Simulation summary

- ZnInGaO4 (space group R3m), vacancy on O's site, ordered model, (1 Ga + 3 In)-coordinated O site, neutral, 1e20 defects/cm³, 300 K, relaxation-time approximation: PBEsol (partly with r²SCAN force constants) + T-matrix and Boltzmann transport (remark: the same calculation in r2SCAN missed its lab check; the real, disordered material conducts heat much less well; a lower structure may have been missed; this charge state may not be the stable one) phonon frequency (below which 50% of the heat is carried) 1.3 THz, phonon mean free path (below which 50% of the heat is carried) 250 nm
- dried amorphous SiO2, with strained, exposed Si and 1.4 free OH per nm², surface Si atom (bonded to 4 O, and to S of the adsorbate; 1.5 Å below the adsorbate-free surface's top heavy atom) beside intact adsorbed MeSH, coverage 0.69 per nm²: r²SCAN on r²SCAN+rVV10 geometries (remark: one small patch, and a learned potential made the glass; the surface is metastable, as it has a lower form) Bader charge of Si (ground state) 3.16 e, Bader charge of Si (with the core hole, counting its charge) 3.06 e
- ferroelectric orthorhombic hafnium oxide, Mo atom occupying a Hf lattice site (MoHf), with the pure elements as reservoirs: r²SCAN with HSE06 band edges (remark: not checked against measurements) formation energy with Fermi level in mid gap 5.82 eV, most stable charge with Fermi level in mid gap 0.00 e
- Ru(0001) slab with H adatoms in threefold fcc sites at full monolayer coverage, C atom (in CH4, which has no bond to the surface; bonded to 4 H) of reacted CH3 (turned into CH4 (with H from the slab, with no bond to the surface)), coverage 0.99 per nm²: PBEsol ΔSCF on r²SCAN+rVV10 geometries (remark: not checked against measurements; other products may be lower) core-level C 1s binding-energy shift (relative to C bonded to 4 H in gaseous CH4, after adding the adsorbate-free surface's work function) -1.84 eV
- silicon (110) passivated with hydrogen except at the sites involved, reaction Si2Cl6(g) → Si2Cl5* + Cl* (dissociative adsorption) at two bonded surface atoms (bare Si and bare Si), 1.25 nm² cell: HSE06-D3(BJ)//r²SCAN+rVV10 (remark: not checked against measurements) adsorption energy before reaction (negative if bound) -0.60 eV, reaction energy (from the separated reactants to the product) -2.49 eV